Q: What does r²SCAN give for monoclinic Rh3PdB2 (Pm, #6)?
A: The mean Bader charge (Rh) is -0.11 e, the mean Bader charge (Pd) is -0.06 e and the mean Bader charge (B) is 0.20 e.

Q: What does r²SCAN+rVV10 give for Ra2ZnSb2 (Ibam)?
A: The volume is 38 Å³/atom.

Q: What does r²SCAN give for monoclinic RhPd8Pt2 (C2/m, #12)?
A: The resistivity times mean free path along worst axis is 10.0 ×10⁻¹⁶ Ω m² and the spin polarisation of current is 25 %.

Task: estimate the r²SCAN+rVV10 result for KPbSCl (R3m).
Answer: formation energy -1.4 eV/atom

Q: What does r²SCAN give for orthorhombic PbS3O10 (Pbcn, #60)?
A: The electrons per atom (filled shells, O 2p) is 4.8 and the band centre from the valence band top (filled shells, O 2p) is -2.95 eV.

Task: estimate the r²SCAN+rVV10 result for monoclinic C3H9SBr (P2_1/m, #11).
Answer: elastic constant (C44) 9.7 GPa, elastic constant (C55) 2.9 GPa, elastic constant (C66) 7.3 GPa, elastic constant (C15) 0.4 GPa, elastic constant (C25) -0.7 GPa and elastic constant (C35) 3.6 GPa

Task: estimate the r²SCAN+rVV10 result for hexagonal Y6MnTe2 (P-62m, #189).
Answer: volume 27 Å³/atom

Task: estimate the r²SCAN result for rhombohedral Sr6Bi2Ga12O27 (R3, #146).
Answer: mean Bader charge (Sr) 1.67 e, mean Bader charge (Bi) 1.83 e, mean Bader charge (Ga) 1.91 e and mean Bader charge (O) -1.35 e

Q: What does HSE give for tetragonal ordered SrPd2As1.5P0.5 (P-4m2, #115)?
A: The calculated band gap is 0.0 eV.

Q: What does r²SCAN give for orthorhombic WMo2Fe (Cmmm, #65)?
A: The mean Bader charge (W) is -0.08 e, the mean Bader charge (Mo) is 0.08 e and the mean Bader charge (Fe) is -0.08 e.

Q: What does r²SCAN give for monoclinic Sr8IrIn2 (C2/m, #12)?
A: The mean Bader basin volume (Sr) is 26.8 Å³, the mean Bader basin volume (Ir) is 63.4 Å³ and the mean Bader basin volume (In) is 70.1 Å³.

Task: estimate the GW (G0W0 from r²SCAN) result for rhombohedral dibismuth tritelluride (R3m, #160).
Answer: calculated least direct gap 0.79 eV, quasiparticle weight at valence top 0.76 and quasiparticle weight at conduction bottom 0.78
When Bi2Te3 (R-3m) is measured, the smallest direct gap is 0.18 eV.

Task: estimate the r²SCAN+rVV10 result for monoclinic As2TeSe6 (C2/m, #12).
Answer: states at the Fermi level per eV per atom of its element (As 4s) 0.23, states at the Fermi level per eV per atom of its element (As 4p) 0.037, states at the Fermi level per eV per atom of its element (Te 5s) 0.12, states at the Fermi level per eV per atom of its element (Te 5p) 0.059 and states at the Fermi level per eV per atom of its element (Se 4p) 0.51

Q: What does r²SCAN give for Co2Ni (Pnma)?
A: The elastic constant (C44) is 151 GPa, the elastic constant (C55) is 45.8 GPa and the elastic constant (C66) is 156 GPa.

Q: What does r²SCAN give for monoclinic Sc5MoN6 (C2/m, #12)?
A: The plasma frequency is 1.18 eV, the rms Fermi velocity is 2.07 ×10⁵ m/s, the resistivity times mean free path is 103 ×10⁻¹⁶ Ω m², the lowest plasma frequency is 0.97 eV, the highest plasma frequency is 1.47 eV and the resistivity times mean free path along best axis is 73.8 ×10⁻¹⁶ Ω m².

Q: What does r²SCAN give for the 99Ru Mössbauer spectrum of MgMn3Ru3P4 (P-6m2)?
A: The isomer shift against Ru metal (Ru) is -0.46 mm/s, the quadrupole coupling (Ru) is -0.55 mm/s, the field gradient Vzz (Ru) is -7.09 ×10²¹ V/m² and the field gradient's asymmetry (Ru) is 0.96.

Task: estimate the r²SCAN result for monoclinic BiTeO4 (Cc, #9).
Answer: electrons per atom (filled shells, Te 5p) 1.6, band centre from the valence band top (filled shells, Te 5p) -4.80 eV, electrons per atom (filled shells, O 2p) 5.0 and band centre from the valence band top (filled shells, O 2p) -2.59 eV

Task: estimate the r²SCAN result for cubic YSc3P3 (P2_13, #198).
Answer: volume 19 Å³/atom

Q: What does r²SCAN+rVV10 give for trigonal HgNpSnCl6 (P312, #149)?
A: The formation energy is -1.5 eV/atom.

Task: estimate the r²SCAN result for monoclinic Ti2Ta4C3P3 (C2/c, #15).
Answer: nearest neighbours (Ti–C) 2.18 Å, nearest neighbours (Ta–C) 2.20 Å and nearest neighbours (Ti–P) 2.50 Å

Task: estimate the r²SCAN result for ScV6Sn4 (R-3m).
Answer: nearest neighbours (V–V) 2.53 Å, nearest neighbours (V–Sn) 2.76 Å and nearest neighbours (Sc–Sn) 2.80 Å

Q: What does r²SCAN give for tetragonal CaHfPd2 (P4/mmm, #123)?
A: The reflectance (450 nm) is 39 %, the reflectance (550 nm) is 48 %, the reflectance (633 nm) is 62 % and the reflectance (650 nm) is 64 %.

Q: What does r²SCAN+U give for Cd6NiO8 (Fm-3m)?
A: The mean Bader charge (Cd) is 1.27 e, the mean Bader charge (Ni) is 1.53 e and the mean Bader charge (O) is -1.14 e.

Q: What does r²SCAN+rVV10 shifted to the HSE06 gap give for triclinic C10H6AgNO2 (P-1, #2)?
A: The refractive index at 589 nm (at 38° from a) is 1.63, the refractive index at 589 nm (at 31° from b) is 2.04 and the refractive index at 589 nm (at 43° from c) is 2.27.

Task: estimate the r²SCAN result for orthorhombic ZrPd (Cmcm, #63).
Answer: electrons per atom (filled shells, Zr 4d) 2.9, band centre from the Fermi level (filled shells, Zr 4d) -2.35 eV, electrons per atom (filled shells, Pd 4d) 9.1 and band centre from the Fermi level (filled shells, Pd 4d) -4.07 eV

Task: estimate the r²SCAN shifted to the HSE06 gap + spin-orbit coupling result for Rb2(N3)I (P4/mbm).
Answer: refractive index at long wavelengths 1.77, electronic permittivity 3.13, refractive index at 589 nm 1.81, birefringence at long wavelengths 0.190, birefringence at 589 nm 0.212 and Abbe number 29

Q: What does r²SCAN give for orthorhombic La3SnGe (Fmmm, #69)?
A: The nearest neighbours (Sn–Sn) is 2.94 Å and the nearest neighbours (La–Ge) is 3.13 Å.

Task: estimate the r²SCAN + spin-orbit coupling result for cubic Rb2KYF6 (Fm-3m, #225).
Answer: valence spin splitting 0.00 meV, valence spin splitting coefficient α 0.00 eV Å, conduction spin splitting 0.00 meV and conduction spin splitting coefficient α 0.00 eV Å

Q: What does r²SCAN give for tetragonal VNi3Ga2 (P4/mmm, #123)?
A: The formation energy is -0.3 eV/atom.

Q: What does r²SCAN give for trigonal Ti8C3Sb2N3 (P-3m1, #164)?
A: The mean Bader charge (Ti) is 1.64 e, the mean Bader charge (C) is -1.91 e, the mean Bader charge (Sb) is -0.90 e and the mean Bader charge (N) is -1.87 e.

Task: estimate the r²SCAN result for La2TiPd3Ge4 (P-4m2).
Answer: mean Bader charge (La) 1.59 e, mean Bader charge (Ti) 1.30 e, mean Bader charge (Pd) -0.87 e and mean Bader charge (Ge) -0.46 e

Task: estimate the r²SCAN result for hexagonal Mg4Pt2AlGe (P-6m2, #187).
Answer: states at the Fermi level per eV per atom of its element (Pt 5d) 0.10, states at the Fermi level per eV per atom of its element (Al 3p) 0.33, states at the Fermi level per eV per atom of its element (Ge 4s) 0.038 and states at the Fermi level per eV per atom of its element (Ge 4p) 0.25